Al₄GaFe₅ in P4/mmm, (001)-oriented surface
functional: DFT (r2SCAN)
surface energy σ: 1.92 J/m2